optB86b-vdW predicts that ilmenite cobalt metatitanate (remark: in its own antiferromagnetic order) has a net magnetic moment μ of 0.00 μ_B/atom.
r2SCAN gives orthorhombic GdPd intermetallic in Cmcm a net magnetic moment μ of 3.71 μ_B/atom.
HSE06+D3 predicts that orthorhombic Mn3B4 (manganese boride) in Immm has a net magnetic moment μ of 1.15 μ_B/atom.
RPBE gives Th3P4-type Nd3Te4 (remark: 4f moments left out) a net magnetic moment μ of 0.00 μ_B/atom.
LDA predicts that pyrophanite (MnTiO3) in R-3 (remark: in its own antiferromagnetic order) has a net magnetic moment μ of 0.00 μ_B/atom.
vdW-DF3-opt2 gives monoclinic copper monoxide a net magnetic moment μ of 0.00 μ_B/atom.
PBEsol predicts that hexagonal chromium(I) hydride in P6_3/mmc has a net magnetic moment μ of 0.00 μ_B/atom.
r²SCAN+D4 gives GaNb4S8 in F-43m a net magnetic moment μ of 0.00 μ_B/atom.